{"formula": "orthorhombic Sb2Se3", "sg": "Pnma, no. 62", "case": "Cu substitutional on Sb, Wyckoff position 4c, coordinated by 5 Se at an average distance of 2.84 Å", "xc": "DFT-HSE06", "remark": "this charge state isn't settled", "distance from the Cu atom to its nearest neighbour, Se (charge +4) [Å]": 2.35, "displacement of the Cu atom from the lattice site (charge +4) [Å]": 2.08, "distance from the Cu atom to its nearest neighbour, Se (charge +2) [Å]": 2.43, "displacement of the Cu atom from the lattice site (charge +2) [Å]": 1.77, "distance from the Cu atom to its nearest neighbour, Se (charge -2) [Å]": 2.36, "displacement of the Cu atom from the lattice site (charge -2) [Å]": 1.09}